DFT results

According to HSE06, a substitutional Ba impurity at the Zr site (Ba_Zr) in m-ZrO2 (overall spin moment 1 μB when the defect charge is -1, 0 μB when it is -2) (remark: one charge is never the lowest (negative U); such values missed their lab check) has a Franck–Condon energy EFC in final charge state -1, from the ground-state geometry of initial charge state -2 of 1.23 eV, a Huang–Rhys factor in charge state -1, starting from the geometry of charge state -2 of 41, a 1D effective phonon energy ħΩ, charge -1, -1/-2 CCD of 25 meV, a Franck–Condon energy EFC in final charge state -2, from the ground-state geometry of initial charge state -1 of 1.62 eV, a Huang–Rhys factor in charge state -2, starting from the geometry of charge state -1 of 55 and a 1D effective phonon energy ħΩ, charge -2, -1/-2 CCD of 26 meV.
According to RPBE ΔSCF on r2SCAN+rVV10 geometries, an O atom (bonded to 3 Al of the surface) of reacted RuO4 (split into O3Ru (on Al) and O (on Al)) on clean (111) surface of aluminum (coverage 0.91 × 10¹⁴ cm⁻²) (remark: its lab check passed, but had no case like this; other products may be lower) has a BE(O 1s) relative to the Fermi edge with single-line experimental calibration of 531.02 eV.
According to optB88-vdW//rev-vdW-DF2, SiF2N(CH3)2* on Si-terminated HfSi(210) (cell axes b < c < a) (remark: the same calculation in rev-vdW-DF2 missed its lab check) has an E_f vs. CH4(g), NH3(g), SiH4(g), HF(g) and H2(g) of -2.83 eV.
According to RPBE ΔSCF on r2SCAN+rVV10 geometries, a C atom (in C2H6N; bonded to 3 H and N; one of 2 alike) of reacted Sn(NMe2)4 (split into C6H18N3Sn (on Cu) and C2H6N (on Cu)) on bare Cu(111) (coverage 0.67 per nm²) (remark: not checked against measurements; other products may be lower) has a Fermi-referenced carbon 1s binding energy plus the adsorbate-free surface's work function, minus the 1s binding energy of carbon bonded to 3 H and N in gaseous Sn(NMe2)4 of -1.31 eV.
At the PBEsol level, W replacing Cu at the (112)[1-10] STGB in θ-CuAl2 (1 solute atom per 0.83 nm²) (remark: not checked against measurements; the fracture surfaces are metastable) shows a Rice-Wang change in work of separation per solute atom, solute at its most stable site on either fracture surface (negative if embrittling) of 0.01 eV.
At the r2SCAN ΔSCF level, the C-O pair (C_P–O_P) in InP (charge 0, atom: In with 1 C at 2.18 Å and 2 P at 2.55 to 2.56 Å, 2.2 Å from the defect) (remark: such values missed their lab check, which had only other elements; one k-point can split like atoms by about 0.3 eV) shows an In 3d core-level binding energy shift from the defect-free crystal of 0.28 eV, an initial-state component of the indium 3d XPS chemical shift, referenced to the defect-free host of 0.24 eV and a final-state term of the In 3d CLS (referenced to the defect-free bulk) of 0.04 eV.
According to HSE06 ΔSCF on r2SCAN geometries, Ag on Ga's site in β-Ga2O3 (C2/m) (charge -2, on the Ga site with 6 O at 1.94 to 2.07 Å, atom: Ga with 6 O at 1.87 to 2.10 Å, 3.1 Å from the defect) (remark: such values missed their lab check, which had only other elements) has a Ga 2p XPS chemical shift vs. the equivalent site in the defect-free crystal of -0.96 eV and a ΔEB(Ga 2p) relative to the perfect-crystal Ga site average of -1.00 eV.
At the r2SCAN level, a Zn atom (bonded to 5 O; to 4 O without the defect; 3.29 Å from the defect) at an O vacancy holding two H (charge 0; as two H on metals; the missing O was bonded to 2 Ga and 2 Zn; nearest metals Ga at 2.2 Å, Ga at 2.4 Å, Zn at 2.5 Å, Zn at 2.6 Å and Ga at 3.6 Å) in amorphous oxide of Ga and Zn in the atomic ratio 2:1 (remark: not checked against measurements; a learned potential made the glass; with the core hole its sign may differ) shows an initial-state Zn 1s core-level shift (CLS) from the mean Zn binding energy in the defect-free film of -0.30 eV and a Zn 1s binding energy shift in the initial-state approximation, relative to the same atom without the defect of 0.24 eV.
At the r2SCAN level, the Mg-O pair (Mg_Si–O_i) in 4H-SiC (4H polytype, charge +1, Cs symmetry, local vibrational mode: the only one, mainly a stretch of C-O) shows a squared amplitude of the normalized mass-weighted eigenvector on a C atom 1.33 Å from the defect O of 0.57, a proportion of the vibrational mode's kinetic energy localised on the oxygen of the defect of 0.40 and a polar angle θ of the displacement relative to c (defect O) of 35 °.
According to r2SCAN ΔSCF on r2SCAN+rVV10 geometries, a Cl atom (bonded to Ti of the surface; one of 2 alike) of reacted SiCl2 (split into Si (on Si and Ti) and 2 × Cl (on Ti)) on clean C54-TiSi2(001) (coverage 0.64 × 10¹⁴ cm⁻²) (remark: not checked against measurements; the thin slab distorts; the surface is metastable, as it has a lower form; other products may be lower) has a Cl 2p3/2 BE shift (after adding the work function of the surface without adsorbates, reference: Cl attached to Si in SiCl2 vapor) of -4.41 eV, a Cl 2p3/2 BE shift, initial-state part (adsorbate-free surface WF added, reference: Cl bonded to Si in gas-phase SiCl2) of -1.75 eV and a Cl 2p3/2 BE shift due to final-state effects, referenced to Cl bound to Si in SiCl2 vapor (WF of the adsorbate-free surface added to the BE) of -2.66 eV.
According to r2SCAN, a substitutional vanadium impurity at the Ga site in GaSb (minimum-energy configuration at every charge state) (remark: not checked against measurements) has an isotropic elastic dipole in charge state 0 (positive for lattice expansion) of 0.9 eV.
According to r2SCAN on HSE06 geometries, the W-O pair (W_Hf–O_i) in ZrHfO4 (Pc) (polar orthorhombic phase, Hf and Zr in alternate (001) planes, charge +1, spin 1/2, about C1 symmetry, nucleus: O with 1 W at 1.95 Å, 1 O at 1.97 Å and 2 Zr at 2.31 to 2.53 Å, part of the defect and with the most spin) (remark: this charge is never the stable one) has an oxygen-17 quadrupole coupling constant (QCC) of -6.26 MHz and a N↑ − N↓ in the atom's Voronoi cell of 0.564 electrons.